Calculated properties

ZrNb2Te6 in C2/m, #12 / HLE17 / density of states within about 0.2 eV of the Fermi level: 0.613 states/eV per atom
Ca2AuGa in Amm2, #38 / TM / density of states within about 0.2 eV of the Fermi level: 0.791 states/eV per atom / mean Fermi velocity: 4.375 10⁵ m/s
Pt2Au3 in R-3m, #166, (10-11) facet, 9.8 Å film / r2SCAN / density of states within about 0.2 eV of the Fermi level: 0.625 states/eV per atom
SrLa2, thin (110)-oriented layer, about 8 Å thick / LDA+U+SOC / density of states within about 0.2 eV of the Fermi level: 1.651 states/eV per atom